Calculated properties

With PBEsol, we obtain for Ti2Ni3 [C2/m] a bulk modulus of 182 GPa. With PET-OMAD-S (machine-learned potential), we obtain for TlAsTe2 [R3m] a bulk modulus of 37 GPa. Calculations on ordered Mg0.5Zn0.5InF3 [Fm-3m] with PBEsol yield a bulk modulus of 79 GPa. With PET-OMat-S (machine-learned potential), we obtain for Hf3VC4 [Pmmm] a bulk modulus of 240 GPa.